{"compound": "TaCuGa2", "space_group": "P4/mmm", "method": "r2SCAN", "electrical resistivity at 300 K [micro-ohm cm]": 8.2}
{"compound": "NbGa3", "space_group": "I4/mmm", "system": "+0.8% uniaxial strain along [001]", "method": "PBEsol", "electrical resistivity at 300 K [micro-ohm cm]": 24.6}
{"compound": "YScCTe", "space_group": "P-6m2", "method": "PBEsol", "electrical resistivity at 300 K [micro-ohm cm]": 57.3}
{"compound": "ZrTa2N3", "space_group": "P63/mmc", "system": "with the lattice vectors of Ta2NbN3", "method": "r2SCAN", "electrical resistivity at 300 K [micro-ohm cm]": 24.9}
{"compound": "CuBaSi2", "space_group": "R-3m", "method": "PBEsol", "electrical resistivity at 300 K [micro-ohm cm]": 34.5}
{"compound": "AlWV", "space_group": "I4mm", "method": "PBEsol", "electrical resistivity at 300 K [micro-ohm cm]": 36.0}
{"compound": "NbIr3", "space_group": "Pm-3m", "method": "PBEsol", "electrical resistivity at 300 K [micro-ohm cm]": 7.7}
{"compound": "Pd2LaMg2", "space_group": "I4/mmm", "method": "PBEsol", "electrical resistivity at 300 K [micro-ohm cm]": 14.7}
{"compound": "Co3RhRu2Ta2", "space_group": "C2/m", "method": "PBEsol", "electrical resistivity at 300 K [micro-ohm cm]": 18.2}
{"compound": "GaTa4SiN2", "space_group": "P-6m2", "method": "PBEsol", "electrical resistivity at 300 K [micro-ohm cm]": 53.5}
{"compound": "Ag4Pd2Ba", "space_group": "I4/mmm", "method": "PBEsol", "electrical resistivity at 300 K [micro-ohm cm]": 17.0}
{"compound": "AuPd3Ca2", "space_group": "R-3m", "method": "PBEsol", "electrical resistivity at 300 K [micro-ohm cm]": 13.2}
{"compound": "AgCuZn2", "space_group": "I4/mmm", "method": "r2SCAN", "electrical resistivity at 300 K [micro-ohm cm]": 4.6}
{"compound": "Al3CuY2", "space_group": "Cm", "method": "PBEsol", "electrical resistivity at 300 K [micro-ohm cm]": 48.1}
{"compound": "SnCuBaGe2", "space_group": "I4mm", "method": "r2SCAN", "electrical resistivity at 300 K [micro-ohm cm]": 16.4}
{"compound": "Ga3AuLa", "space_group": "I4mm", "system": "with the lattice vectors of LaNiGa3", "method": "r2SCAN", "electrical resistivity at 300 K [micro-ohm cm]": 16.3}
{"compound": "In3AgLa2", "space_group": "Cm", "method": "r2SCAN", "electrical resistivity at 300 K [micro-ohm cm]": 87.1}
{"compound": "VTi2C2Si", "space_group": "P63mc", "method": "PBEsol", "electrical resistivity at 300 K [micro-ohm cm]": 29.4}
{"compound": "La2RhC", "space_group": "Immm", "method": "PBEsol", "electrical resistivity at 300 K [micro-ohm cm]": 50.8}
{"compound": "ZrV2C", "space_group": "Cmcm", "system": "on the lattice of NbV2C", "method": "PBEsol", "electrical resistivity at 300 K [micro-ohm cm]": 27.5}
{"compound": "GaZnCaSr", "space_group": "F-43m", "system": "with the lattice vectors of SrCaMgGa", "method": "PBEsol", "electrical resistivity at 300 K [micro-ohm cm]": 37.9}
{"compound": "AuCuCa2N", "space_group": "P4/mmm", "method": "r2SCAN", "remark": "doubtful", "electrical resistivity at 300 K [micro-ohm cm]": 16.2}
{"compound": "CuMo2", "space_group": "I4/mmm", "method": "PBEsol", "electrical resistivity at 300 K [micro-ohm cm]": 50.4}
{"compound": "Y2RuAl", "space_group": "P4/mmm", "method": "PBEsol", "electrical resistivity at 300 K [micro-ohm cm]": 18.9}